Calculated properties

Crystal  Symmetry  Case  Theory  Result
SrMoSe₃  Pm-3m  -  AM05  N(E) within ~0.2 eV of E_F 0.701 states/eV per atom
Mo₅V₃  Cmmm  in the unit cell of Mo₅Cr₃  r2SCAN  N(E) within ~0.2 eV of E_F 0.464 states/eV per atom
Zn₂Hg₃S₂Te₃  Imm2  external pressure of 6 GPa  PBEsol  N(E) within ~0.2 eV of E_F 0.352 states/eV per atom
Be₅Fe  F-43m  under uniaxial strain of +3% in the [001] direction  optB88-vdW+SOC  N(E) within ~0.2 eV of E_F 0.543 states/eV per atom; largest local spin magnetic moment μ_spin 1.274 μ_B; maximum absolute site-resolved orbital moment m_orb 0.110 μ_B